First-principles data

When an O atom (bonded to 1 Ga and 3 Zn at 1.89 to 2.14 Å) in melt-quenched amorphous InGaZnO4 (quench rate 270 K/ps) (pristine, quenched model 5) is calculated with LAK on r2SCAN geometries (remark: such values missed their lab check; a learned potential made the glass), the quadrupole coupling C_Q of ¹⁷O is -3.14 MHz.